DFT results

O vacancy with 2 of its neighboring O swapped for 2 N, near the a-Al₂O₃/a-InGa₃Zn₂O₈ interface, 0.3 Å from interface 1 on the amorphous InGa₃Zn₂O₈ side by DFT (r2SCAN) (remark: one site in one model; the defect moves or rebonds away from this site; includes a wider rearrangement of the stack; the same calculation in HSE06 missed its lab check) => defect level (+4/+3) above E_V of a-InGa₃Zn₂O₈ 0.87 eV
an antiparallel bilayer of HfS2 in AbC AcB stacking, under a vertical pressure of 1 GPa, sites lettered from the bottom, anions in capitals by HSE06 on r2SCAN+rVV10 geometries (remark: not checked against measurements) => average electrostatic potential at the top-layer atoms relative to the bottom-layer atoms 18.4 mV
the reaction Rh(MeCp)* + O* → Rh* + cyclo[C(CH3)(O)CHCHCHCH]* on Rh(211) by optB88-vdW//rev-vdW-DF2 (remark: the same calculation in rev-vdW-DF2 missed its lab check; the saddle is only one stage's, and another may be higher; a much lower path may exist; DFT didn't follow the whole path) => barrier height from the separately adsorbed reactants 2.11 eV
diamond cubic Si in Fd-3m, Pt on Si's site next to interstitial H, net spin 1 μB at charge 0 and 0 μB at charge -1 by DFT (r2SCAN) (remark: the spin is unsure; the carrier changes its orbital on the way; such barriers missed their lab check, and real ones can be far lower) => Marcus barrier for electron capture in charge state 0 0.03 eV, E_b (Marcus), hole capture, q = -1 0.38 eV